r2SCAN predicts that KScO$_2$ (space group #122) has a volume of 17.7 Å³ per atom.

HSE06 predicts that MgGaAlO$_4$ (space group #91) has a theoretical bandgap energy of 5.58 eV.

r2SCAN predicts that a (102)-oriented CoRh$_2$Zn surface (space group #123) has a r²SCAN ΔE$_{ads}$(O) of 0.06 eV.

r2SCAN+rVV10 gives Ba2H3(BH4) (space group P3m1) a net spin moment of 0.00 μB per atom.